Simulation summary

Task: estimate the rev-vdW-DF2//r²SCAN+rVV10 result for HBr-treated TiO2 anatase (001) (bare before treatment, 5.5 HBr/nm² adsorbed) (1.28 nm² slab cell) (remark: a rebuilt layer, which a real surface needn't reach; the starting surface has a lower form).
Answer: E_vac(modified) − E_vac(unmodified), each relative to the potential deep in the slab 1.17 eV